When NiPd3Cu2Sn2 (No. 47) is calculated with optB86b-vdW (remark: doubtful: it includes the strain energy of another functional's geometry), the enthalpy of mixing ΔH_mix from the Pmmm end members Pd2CuSn and Ni2CuSn is 8.881 meV per atom.